Crystal & Case & Theory & Remark & Activation barrier [eV] & Reverse barrier (from the adsorbed products) [eV] & Overall barrier (largest rise from any state to a later one, desorption included) [eV] \\
\hline
hydroxylated α-cristobalite SiO2(101) with 4.9 single silanols per nm² & reaction O-V(NEtMe)3* → O-VH(NEtMe)2* + MeN=CHMe (β-hydride elimination; following O-H* + V(NEtMe)4 → O-V(NEtMe)3* + HNEtMe; the grafted V is bonded to one O of the surface), 1.63 nm² cell & ωB97M-V//r2SCAN+rVV10 with a CCSD(T) cluster correction & not checked against measurements & 1.94 & 0.44 & 2.31 \\